Simulation summary

At the r2SCAN+rVV10 level, the reaction GeCl2(g) → GeCl2* (addition to dangling bonds; the Ge atom bridges the two sites) at the two atoms of one dimer (bare Ge and bare Ge) on 2×1-reconstructed Si(001), otherwise Cl-terminated (2.36 nm² supercell) (remark: not checked against measurements) shows an energy of the product relative to the separated reactants of -1.29 eV.
According to rev-vdW-DF2, the reaction Ir(CH2CHCH2)2* + O* → Ir(CH2CHCH2)(CH2CCH2)* + OH* on Ir(211) (remark: this method puts whole depositions too far uphill) has a reaction energy at infinite separation of the adsorbed species of -0.09 eV.
At the RPBE//rev-vdW-DF2 level, the elementary step MoOF₄* + * → MoF₄* + O* on Mo(321) (remark: this method puts whole depositions too far uphill) shows a reaction energy at infinite separation of the adsorbed species of -1.07 eV.
At the ωB97M-V//r2SCAN+rVV10 level, the reaction Cl* + H* → HCl(g) (recombinative desorption; both atoms leave one Ge atom) with both atoms from the first of two neighbouring top atoms that aren't dimerised (GeH-Cl and GeH-H) on otherwise H-covered Ge(001)-2×1, strained by −1.5% in its plane (2.48 nm² cell) (remark: not checked against measurements) shows an energy of reaction to the separated products of 1.59 eV, a surface reaction energy excluding product desorption of 1.44 eV and an E_des (product) of 0.15 eV.
According to RPBE//r2SCAN+rVV10, the reaction Hf(NMe2)4 → C8H23HfN4* + H* (by C-H scission; Hf(NMe2)4 = tetrakis(dimethylamido)hafnium) on native-oxide model for ruthenium consisting of a disordered RuO₂ layer on Ru(0001) with 3.8 OH per square nanometre (surface cell area 1.57 nm²) (remark: not checked against measurements; its electronic state is in doubt; one patch of a glass that a learned potential made; other bonds change too) has a ΔE_rxn (separated reactants → adsorbed products, surface annealed) of 0.45 eV.
At the rev-vdW-DF2 level, Si(CH₃)₃(OC(CF₃)(CHC(CF₃)(O)))* → Si(CH₃)₂(OC(CF₃)(CHC(CF₃)(O)))* + CH₃* on the Ru(0001) surface (remark: not checked against measurements) shows a reaction energy at infinite separation of the adsorbed species of -0.63 eV.
According to PBE0-D3(BJ) on r2SCAN+rVV10 geometries, the reaction Hf-O + HF → Hf-F + H-O of one molecule with one Hf-O bond in a-Hf₂Si₂O₅N₂ (site-averaged over 2 representative bonds) (remark: the same calculation in r2SCAN+rVV10 missed its lab check on reaction energies; a learned potential made the glass; the search is unsure in glasses with a metal; many such bonds gave no path; at some sites the attacked bond doesn't fully break) has an energy change on reaction, starting from the free gas and the gas-free glass (negative when favoured) of -0.02 eV.
At the RPBE//rev-vdW-DF2 level, the decomposition of adsorbed CH₃CH₂C to adsorbed CH₃CHC and adsorbed H on the silicon-terminated (10-11) face of hexagonal MoSi₂ (remark: not checked against measurements) shows a reaction energy at infinite separation of the adsorbed species of -0.06 eV.